Computed values

* hydroxylated (101) face of α-cristobalite SiO2 with 4.9 OH nm⁻² present as single silanols, band of the symmetric Mo-Cl stretch of Cl bonded to Mo (mixed with the skeletal bend at Mo bonded to two Cl and three O; torsion of OH bonded to Si; one mode per cell) at the reacting site after the step O-MoOCl3* + H2O → O-MoOCl2(OH)* + HCl (earlier: MoOCl4 binds at O-H and loses Cl as HCl), lateral cell size 1.6 nm²: r²SCAN+rVV10 (remark: such values missed their lab check in r2SCAN+rVV10; the product may have lower forms; less sure, as it couples to atoms that were held) harmonic frequency ω 364 cm⁻¹, ω_harm (D in place of H) 363 cm⁻¹